First-principles data

We ran PET-OMat-S (machine-learned potential) on In<sub>2</sub>SSe<sub>2</sub> (Imm2, No. 44) and found that its volume is 30.2 Å³/atom. When In<sub>2</sub>BaCl<sub>2</sub>Br<sub>2</sub> (C2/m, No. 12) is calculated with SCAN+rVV10, the volume is 36.1 Å³/atom.